crystal  case  method  remark  intensity-weighted band centre (harmonic) [cm⁻¹]
Ru(0001), with a quarter layer of O in hcp hollows (2×2)  band of the antisymmetric C-H stretch of CH3 bonded to N (the lower in wavenumber of 2 such; 4 modes per cell) at the reacting site after the step Ti(NMe2)4 → Ti(NMe2)3* + NMe2*, 1.0 nm² cell  DFT-PBEsol  such values missed their lab check in r2SCAN+rVV10; the product may have lower forms  2900